Crystal & Space group & Case & Theory & Valence band maximum below the vacuum level [eV] \\
\hline
(0 1 0)-oriented Ga3Al3Sb2PAs3 surface & Cm & 12.3 Å thick & HSE06 & 5.34 \\